DFT results

gaseous TiCl3(OSiMe3), name: trichloro(trimethylsiloxo)titanium
functional: ωB97X-D3(BJ)
Hirshfeld atomic charge of Ti: 0.49 e
q_Hirshfeld per Cl atom: -0.14 e
Hirshfeld charge on the trimethylsiloxo ligand: -0.05 e

gaseous TiCl2(OMe)2⁺, doublet, cation of: dichlorodimethoxotitanium
functional: ωB97X-D3(BJ)
Hirshfeld atomic charge of Ti: 0.62 e
q_Hirshfeld per Cl atom: -0.06 e
lowest Hirshfeld charge on a single methoxo ligand: 0.08 e
highest Hirshfeld charge on a methoxy ligand: 0.40 e
net Hirshfeld spin population at the Ti site: -0.01
integrated spin density on each Cl atom (Hirshfeld partitioning): 0.00

gaseous Ti(OMe)4⁻, doublet, anion of: tetramethoxotitanium
functional: ωB97X-D3(BJ)
Hirshfeld atomic charge of Ti: 0.49 e
lowest Hirshfeld charge on a single methoxo ligand: -0.39 e
highest Hirshfeld charge on a methoxy ligand: -0.36 e
net Hirshfeld spin population at the Ti site: 0.89
min Hirshfeld ρ_spin(OMe) over individual ligands: 0.02
highest Hirshfeld spin density on a single methoxy group: 0.03

gaseous Ti(MeCp)I3⁻, doublet, anion of: triiodo(methylcyclopentadienyl)titanium
functional: ωB97X-D3(BJ)
Hirshfeld atomic charge of Ti: 0.18 e
net charge on the methylcyclopentadienyl ligand from Hirshfeld population analysis: -0.21 e
least positive Hirshfeld charge at a single I center: -0.34 e
maximum Hirshfeld atomic charge q_max(I): -0.32 e
net Hirshfeld spin population at the Ti site: 0.86
Hirshfeld spin on the C₅H₄Me ligand: 0.04

gaseous Ti(NMe2)2(OH)2⁺, doublet, cation of: bis(dimethylamido)dihydroxotitanium
functional: ωB97X-D3(BJ)
Hirshfeld atomic charge of Ti: 0.66 e
q_min (Hirshfeld, one NMe2 ligand): 0.19 e
most positive Hirshfeld fragment charge of a dimethylamido (NMe2) ligand: 0.37 e
partial charge per OH ligand by Hirshfeld partitioning: -0.11 e
net Hirshfeld spin population at the Ti site: -0.16
lowest Hirshfeld group spin population among the N(CH3)2 ligands: 0.36

gaseous TiMeCl⁻, doublet, anion of: chloro(methyl)titanium
functional: ωB97X-D3(BJ)
remark: a ground state's spin is unsure
Hirshfeld atomic charge of Ti: -0.18 e
net Hirshfeld charge on the Me ligand: -0.41 e
Hirshfeld atomic charge of Cl: -0.41 e
net Hirshfeld spin population at the Ti site: 1.02
integrated Hirshfeld spin density on the methyl group: -0.02
net Hirshfeld spin population at the Cl site: 0.00

gaseous TiCl4(AsH3)⁻, doublet, anion of: (arsine)tetrachlorotitanium
functional: ωB97X-D3(BJ)
Hirshfeld atomic charge of Ti: 0.20 e
least positive Hirshfeld charge at a single Cl center: -0.34 e
maximum Hirshfeld atomic charge q_max(Cl): -0.31 e
Hirshfeld charge on the arsine ligand: 0.07 e
net Hirshfeld spin population at the Ti site: 0.89
integrated spin density on each Cl atom (Hirshfeld partitioning): 0.03

gaseous TiClI⁻, quartet, anion of: chloroiodotitanium
functional: ωB97X-D3(BJ)
remark: a ground state's spin is unsure
Hirshfeld atomic charge of Ti: -0.11 e
Hirshfeld atomic charge of Cl: -0.44 e
Hirshfeld atomic charge of I: -0.46 e
net Hirshfeld spin population at the Ti site: 2.86
net Hirshfeld spin population at the Cl site: 0.06
net Hirshfeld spin population at the I site: 0.08

gaseous TiF4(PH3), name: tetrafluoro(phosphine)titanium
functional: ωB97X-D3(BJ)
Hirshfeld atomic charge of Ti: 0.68 e
q_Hirshfeld per F atom: -0.23 e
Hirshfeld charge of the phosphine ligand: 0.23 e

gaseous TiF3(NMe2)⁺, doublet, cation of: (dimethylamido)trifluorotitanium
functional: ωB97X-D3(BJ)
Hirshfeld atomic charge of Ti: 0.89 e
q_Hirshfeld per F atom: -0.16 e
net Hirshfeld charge on the dimethylamide ligand: 0.58 e
net Hirshfeld spin population at the Ti site: 0.04
integrated spin density on each F atom (Hirshfeld partitioning): 0.01
spin population (Hirshfeld) on N(CH3)2: 0.94

gaseous TiCp2Cl2, name: dichlorobis(cyclopentadienyl)titanium
functional: ωB97X-D3(BJ)
Hirshfeld atomic charge of Ti: 0.31 e
q_Hirshfeld per Cp ligand: 0.09 e
q_Hirshfeld per Cl atom: -0.25 e

gaseous TiCp(NH2)3⁺, doublet, rearranged, cation of: triamido(cyclopentadienyl)titanium
functional: ωB97X-D3(BJ)
Hirshfeld atomic charge of Ti: 0.48 e
net Hirshfeld spin population at the Ti site: 0.75

gaseous Ti(OH)⁺, triplet, cation of: hydroxotitanium
functional: ωB97X-D3(BJ)
Hirshfeld atomic charge of Ti: 1.12 e
q_Hirshfeld(OH): -0.12 e
net Hirshfeld spin population at the Ti site: 1.98
sum of Hirshfeld spin populations on O and H of the hydroxo ligand: 0.02

gaseous Ti(iPr)(OMe)3⁻, doublet, anion of: isopropyltrimethoxotitanium
functional: ωB97X-D3(BJ)
Hirshfeld atomic charge of Ti: 0.46 e
sum of Hirshfeld atomic charges over the isopropyl group: -0.38 e
lowest Hirshfeld charge on a single methoxo ligand: -0.38 e
highest Hirshfeld charge on a methoxy ligand: -0.34 e
net Hirshfeld spin population at the Ti site: 0.90
Hirshfeld spin population on the isopropyl ligand: 0.03

gaseous TiFCl3⁺, doublet, cation of: trichlorofluorotitanium
functional: ωB97X-D3(BJ)
Hirshfeld atomic charge of Ti: 0.71 e
Hirshfeld atomic charge of F: -0.12 e
least positive Hirshfeld charge at a single Cl center: 0.06 e
maximum Hirshfeld atomic charge q_max(Cl): 0.18 e
net Hirshfeld spin population at the Ti site: -0.02
net Hirshfeld spin population at the F site: 0.00

gaseous Ti(NMe2)4, name: tetrakis(dimethylamido)titanium (TDMAT)
functional: ωB97X-D3(BJ)
Hirshfeld atomic charge of Ti: 0.51 e
net charge on each dimethylamido ligand from Hirshfeld population analysis: -0.13 e

gaseous TiCp(OH)3⁺, doublet, cation of: (cyclopentadienyl)trihydroxotitanium
functional: ωB97X-D3(BJ)
Hirshfeld atomic charge of Ti: 0.67 e
Hirshfeld charge on the Cp ligand: 0.58 e
lowest net charge (Hirshfeld) on an individual hydroxido ligand: -0.09 e
maximum Hirshfeld group charge q(OH) of an individual hydroxo ligand: -0.08 e
net Hirshfeld spin population at the Ti site: 0.01
Cp spin population (Hirshfeld): 0.89

gaseous Ti(NMe2)4⁻, doublet, anion of: tetrakis(dimethylamido)titanium (TDMAT)
functional: ωB97X-D3(BJ)
Hirshfeld atomic charge of Ti: 0.43 e
net charge on each dimethylamido ligand from Hirshfeld population analysis: -0.36 e
net Hirshfeld spin population at the Ti site: 0.88
net Hirshfeld spin per N(CH3)2 fragment: 0.03

gaseous TiCp(NH2)2⁻, triplet, anion of: diamido(cyclopentadienyl)titanium
functional: ωB97X-D3(BJ)
Hirshfeld atomic charge of Ti: 0.15 e
Hirshfeld charge on the Cp ligand: -0.43 e
net charge of each amido ligand from Hirshfeld population analysis: -0.37 e
net Hirshfeld spin population at the Ti site: 1.67
Cp spin population (Hirshfeld): 0.23
spin population on each amido ligand from Hirshfeld analysis: 0.05

gaseous TiCp(NH2)⁻, doublet, anion of: amido(cyclopentadienyl)titanium
functional: ωB97X-D3(BJ)
remark: a ground state's spin is unsure; more diffuse functions might bind the anion more; the ion is at best metastable
Hirshfeld atomic charge of Ti: -0.19 e
Hirshfeld charge on the Cp ligand: -0.44 e
Hirshfeld fragment charge of the amide (NH2) ligand: -0.36 e
net Hirshfeld spin population at the Ti site: 1.05
Cp spin population (Hirshfeld): 0.01
Hirshfeld ρ_spin(NH2): -0.05

gaseous Ti(NEt2)2, name: bis(diethylamido)titanium
functional: ωB97X-D3(BJ)
Hirshfeld atomic charge of Ti: 0.31 e
Hirshfeld charge on each diethylamido ligand: -0.15 e
net Hirshfeld spin population at the Ti site: 1.83
Hirshfeld spin population on each diethylamido ligand: 0.08

gaseous TiCl2(NEt2)⁺, singlet, rearranged, cation of: dichloro(diethylamido)titanium
functional: ωB97X-D3(BJ)
Hirshfeld atomic charge of Ti: 0.59 e
least positive Hirshfeld charge at a single Cl center: -0.08 e
maximum Hirshfeld atomic charge q_max(Cl): -0.05 e